At the HSE level, an arsenic interstitial in zircon-type hafnium silicate (minimum-energy geometry along the jump path) (remark: a rival form or path lies close; not checked against measurements) shows a defect relaxation volume in charge state +3 at EF = E_VBM of 17.7 Å^3 and a relaxation volume (charge state +3, electron reservoir at the CBM) of 29.5 Å^3.
According to r²SCAN on HSE06 geometries, a ruthenium interstitial in 4H-silicon carbide (No. 186) (4H polytype, charge +1, spin 1/2, about Cs symmetry, nucleus: Si with 4 C at 1.88 Å, 3.76 Å from the atom with the most spin) (remark: the isotropic part lacks core polarization) has an isotropic part of the ²⁹Si hyperfine tensor of -29.8 MHz and a silicon-29 dipolar hyperfine coupling constant (A∥ − A_iso)/2 of -2.18 MHz.
At the r²SCAN ΔSCF level, an added O atom (bonded to 3 W at 2.11 to 2.26 Å and 2 Hf at 2.41 to 2.43 Å; 1.4 Å outside the electrode's outer plane) at interstitial O (1.4 Å outside the electrode's outer plane) in a stack of amorphous HfO2 between W(110) electrodes with 6.2 more O per nm² (remark: atoms' shifts narrowly missed their lab check; one small model of the interface; the stack has a lower, rebuilt form; the shift's zero is unsure by a few tenths of an eV) shows an O 1s binding energy shift with respect to the average in defect-free amorphous HfO2 at 3–5.5 Å from the metal of -0.03 eV.
At the PBEsol ΔSCF on r²SCAN geometries level, a molybdenum-for-tungsten substitution next to a vacant sulfur site in 2H-tungsten disulfide (No. 194) (2H polytype, at the measured lattice, charge 0, atom: W with 5 S at 2.36 to 2.40 Å and 1 Mo at 3.03 Å, 2.4 Å from the defect) (remark: such values missed their lab check, which had only other elements) shows a W 4f core-level shift relative to the perfect crystal of -0.09 eV.
At the r²SCAN level, an O atom (bonded to 2 In and 1 Zn; 3.93 Å from the defect) at an O vacancy with one H 2.3 Å away (charge -1; as H on metal; the missing O was bonded to 1 In and 3 Zn; the metals nearest to the vacant site are In at 1.5 Å, Zn at 1.7 Å, Zn at 1.9 Å, Zn at 2.4 Å and Zn at 3.4 Å) in amorphous In-Zn-O with In:Zn = 1:1 (remark: such values missed their lab check; a learned potential made the glass; it may ionize in a larger cell; metals trap two of the electrons, and in HSE06 such forms are almost never as stable as charge +1) shows a ¹⁷O quadrupole coupling constant (C_Q) of -3.83 MHz and an EFG tensor asymmetry of 0.87.
According to rev-vdW-DF2, the reaction Hf(cyclo[CCHCHCHCH])CpCl2* → HfCpCl2* + cyclo[CCHCHCHCH]* on Si-terminated HfSi(210) (axes b < c < a) (remark: this method puts whole depositions too far uphill; an adsorbate's ring lies on the surface, and has nearly left its metal) has a surface reaction energy ΔE, each adsorbate in its own cell of -0.79 eV.
At the GGA-PBEsol level, the band of the Zn-O stretch of O bonded to Hf and three Zn (mixed with the motion of the slab's own bonds; one mode per cell) at the reacting site after the step HfCl4 → HfCl3* + Cl* on clean wurtzite ZnO(10-10) (1.3 nm² per periodic cell) (remark: not checked against measurements; the product may have lower forms; less sure, as it couples to atoms that were held) shows an IR intensity per cell with the field normal to the surface of 0.0 km/mol.
At the DD-PBE0 on HSE06 geometries level, a substitutional gold dopant next to a substitutional bismuth dopant in diamond cubic silicon (No. 227) (charge -1, spin 1/2, about C1 symmetry, nucleus: Si with 3 Si at 2.32 Å and 1 Au at 2.35 Å, 4.13 Å from the atom with the most spin) (remark: rough, as it's sensitive to the k-mesh; the isotropic part lacks core polarization) shows an isotropic part of the ²⁹Si hyperfine tensor of 17.7 MHz and a silicon-29 dipolar hyperfine coupling constant (A∥ − A_iso)/2 of 0.45 MHz.
According to ωB97M-V//ωB97X-D3(BJ), the gas-phase dissociative ionization e⁻ + Co(NH2)(iPr-amd) → Co(iPr-amd)⁺ + NH2 + 2 e⁻ (iPr-amd: N,N'-diisopropylacetamidinato) (remark: not checked against measurements) has a 0 K thermochemical threshold energy of 9.50 eV.
According to PBEsol ΔSCF on r²SCAN+rVV10 geometries, a surface Ge atom (bonded to 3 Ge, and to Co of the adsorbate; 0.5 Å below the adsorbate-free surface's top heavy atom) beside intact adsorbed CoCp(CO)2 on adsorbate-free Ge(100) with buckled Ge-Ge dimers in a p(2×2) arrangement (surface concentration Γ = 0.78 nm⁻²) (remark: its lab check passed, but had no case like this; a 3p hole stands in for the 3d one) has an EB(Ge 3d5/2) (adsorbate-free surface E_vac = 0, calibrated to one experimental line) of 33.87 eV and a Ge 3d5/2 core-level shift with respect to the substrate line of 0.05 eV.
According to HSE, C on Si's site near the interface of Al2O3 on 4H-SiC(0001) (0.6 Å into the 4H-SiC from interface 2, the C face, (000-1), of 4H-SiC against Al2O3, at a site bonded to 4 C) (remark: one site in one model; includes a wider rearrangement of the stack; not converged with the cell's size; this method missed its lab check; includes rebonding) has a vertical -1 → -2 trap level referenced to the VBM of 4H-SiC of 2.84 eV, a lattice relaxation energy following the vertical -1 → -2 transition of 0.21 eV and a ΔQ between the relaxed geometries of charge states -1 and -2 of 18.8 amu^½ Å.
At the HSE level, a magnesium-for-hafnium substitution next to a silicon-for-hafnium substitution in ferroelectric orthorhombic hafnium oxide (charge -1, spin 1/2, about C1 symmetry, nucleus: Mg with 6 O at 2.03 to 2.40 Å, part of the defect, 2.84 Å from the atom with the most spin) (remark: this charge is never the stable one; the electron may be partly the host's own; the isotropic part lacks core polarization) shows a principal value of A(²⁵Mg) with the lowest magnitude of 0.22 MHz, a ²⁵Mg A-tensor eigenvalue ranked second by absolute value of 0.69 MHz and a magnesium-25 hyperfine interaction along the principal axis of strongest coupling of 0.71 MHz.